We ran r²SCAN ΔSCF on r²SCAN+rVV10 geometries on a surface Hf atom (bonded to 6 O, and to O of the adsorbate; 1.6 Å below the adsorbate-free surface's top heavy atom) beside the adsorbed product of the step (O)2HfCl2* + H2O → (O)2HfCl(OH)* + HCl (earlier: HfCl4 binds at O-H and loses Cl as HCl, then the grafted group loses Cl as HCl to another O-H) on hydroxylated (-111) surface of monoclinic HfO2 with 2.3 terminal and 2.3 bridging OH groups per nm² (coverage 0.76 per nm²) (remark: its lab check passed, but had no case like this; the product may have lower forms; less sure for a transition metal in a compound) and found that its Hf 4f7/2 CLS relative to the substrate component is 0.31 eV, its Hf 4f7/2 initial-state shift vs. the substrate line is 0.24 eV and its relaxation contribution to the Hf 4f7/2 chemical shift with respect to the substrate peak is 0.07 eV.